Computed values

HSE06 gives LaRhGa3 (I4mm, No. 107) a lowest optical phonon at the zone centre (negative if imaginary) of 72.56 cm⁻¹. PBEsol predicts that NH4At (Imm2, No. 44) (ε_biax = +2% in the (001) plane) has a calculated smallest direct gap of 2.872 eV. r2SCAN gives ScSi2 (Cmcm, No. 63) a density of 3.327 g/cm³, a mean distance to the nearest neighbour of 2.571 Å, a lattice constant a of 3.740 Å, a lattice constant c of 3.669 Å and a mean distance from the Sc site to its 10 nearest neighbours of 2.818 Å. PBEsol gives In5N2AsSb2 (Cm, No. 8) a bulk modulus of 65 GPa. r²SCAN+D3(BJ) predicts that MgLa2VO6 (R-3) has a formation energy of -3.39 eV/atom. LDA gives Al3SeS (P2/m, No. 10) a density of states within about 0.2 eV of the Fermi level of 0.181 states/eV per atom. WC gives MnRhPtGa (F-43m, No. 216) a net magnetic moment of 1.14 μB/atom. r2SCAN gives ferroselite (FeSe2) (ε_biax = +3% in the (010) plane) a longest distance from Se to its first shell of neighbours of 2.580 Å and a strain normal to the (010) plane of -0.729 %.